Compound & Space group & Method & Enthalpy of mixing ΔH_mix from the Fm3̄m end members Co₂ZnSn and Co₂ZnPb [meV atom⁻¹] & Poisson's ratio νH in the Hill approximation & Isotropic aggregate VP [km/s] & Transverse acoustic velocity vT in polycrystalline form [km/s] & θD^el [K] \\
\hline
orthorhombic Co₆Zn₃SnPb₂ & Immm & PBEsol & 1.438 & 0.402 & 4.288 & 1.734 & 245.9 \\